Within DFT (r2SCAN), an Ga3-coordinated S that takes the place of an N dangling-bond atom near the interface of Si3N4 deposited on polar-face GaN (depth 1.0 Å in the GaN, N-polar (000-1) face against Si3N4, interface 2) (remark: one site in one model; not checked against measurements) is found to have a passivation reaction energy (negative if exothermic) exchanging atoms with orthorhombic S8 and N2 molecules (Fermi level at mid-gap of GaN) of -1.03 eV.
an N dangling bond (backed by two Si) with S in place of the N near the interface of Si3N4 on Si(001) (distance from interface 1 into the amorphous Si3N4: 0.4 Å) was studied in hybrid DFT (HSE06) (remark: one site in one model; the defect moves or rebonds away from this site; its depth differs with its charge; not checked against measurements), where its passivation reaction energy (negative if exothermic) exchanging atoms with orthorhombic S8 and N2 molecules (Fermi level at mid-gap of Si) equals 0.62 eV.